First-principles data

HSE03 gives Cd<sub>4</sub>Mg<sub>2</sub>Se<sub>3</sub>Te<sub>3</sub> (space group P3m1) (lattice fixed to that of Mg<sub>2</sub>Zn<sub>4</sub>Se<sub>3</sub>Te<sub>3</sub>) a computed band gap E<sub>g</sub> of 1.24 eV.
DFT-PBEsol gives HgIn<sub>2</sub>Mg<sub>2</sub>Pb (space group Pm) ((010)-plane biaxial strain: -3%) a computed band gap E<sub>g</sub> of 0.00 eV.
HSE06@PBE predicts that BaHf<sub>3</sub>O<sub>9</sub>Sr<sub>2</sub> (space group P-3m1) has a computed band gap E<sub>g</sub> of 5.50 eV.
DFT-HSE06 predicts that Ba2Zn3As2O2 (space group I4/mmm) (on the lattice of Sr2Zn3As2O2) has a computed band gap E<sub>g</sub> of 0.88 eV.